Computed values

AgRh4Ti5 [P4/mmm] by PET-OMat-S (machine-learned potential) → single-crystal elastic constant C44 58.95 GPa, Poisson's ratio (Hill) 0.357, vL (polycrystal) 5.215 km s⁻¹, vt (polycrystal) 2.456 km s⁻¹, θD from elastic constants 330.1 K
SrIn2PbCl6 [R3] by PET-MAD-S 1.6 (machine-learned potential) → single-crystal elastic constant C44 4.79 GPa, Poisson's ratio (Hill) 0.393, vL (polycrystal) 2.407 km s⁻¹, vt (polycrystal) 1.011 km s⁻¹, θD from elastic constants 105.3 K
HfRhBi [F-43m] by DFT (PBEsol) → single-crystal elastic constant C44 55.23 GPa, Poisson's ratio (Hill) 0.324, vL (polycrystal) 4.099 km s⁻¹, vt (polycrystal) 2.094 km s⁻¹, θD from elastic constants 252.1 K
TaNiCu [P-6m2] by EAM (force field) → single-crystal elastic constant C44 40.82 GPa, Poisson's ratio (Hill) 0.335, vL (polycrystal) 4.157 km s⁻¹, vt (polycrystal) 2.069 km s⁻¹, θD from elastic constants 291.5 K
Zr2TiHfN4 [P3m1] by PET-OMat-S (machine-learned potential) → single-crystal elastic constant C44 96.00 GPa, Poisson's ratio (Hill) 0.264, vL (polycrystal) 6.959 km s⁻¹, vt (polycrystal) 3.939 km s⁻¹, θD from elastic constants 578.8 K
CsLiSe [P-6m2] by PET-OMAD-S (machine-learned potential) → single-crystal elastic constant C44 11.62 GPa, Poisson's ratio (Hill) 0.252, vL (polycrystal) 3.082 km s⁻¹, vt (polycrystal) 1.776 km s⁻¹, θD from elastic constants 189.6 K
CdInBiTe [R3m] by DFT (PBEsol) → single-crystal elastic constant C44 12.63 GPa, Poisson's ratio (Hill) 0.330, vL (polycrystal) 2.962 km s⁻¹, vt (polycrystal) 1.492 km s⁻¹, θD from elastic constants 150.7 K
MgSn2WO6 [R3] by PET-OMat-S (machine-learned potential) (remark: doubtful) → single-crystal elastic constant C44 22.88 GPa, Poisson's ratio (Hill) 0.335, vL (polycrystal) 4.136 km s⁻¹, vt (polycrystal) 2.060 km s⁻¹, θD from elastic constants 288.0 K